| Formula | Symmetry | Theory | Remark | ΔE (vs. R3m phase) [meV per atom] |
|---|---|---|---|---|
| 3C-SiC | F-43m | DFT-LDA | doubtful: it includes the strain energy of another functional's geometry | 0.81 |